Calculations on orthorhombic IrO4Sn (No. 65) with DFT-HSE06 yield a largest sphere-integrated Ir moment magnitude of 0.50 Bohr magnetons.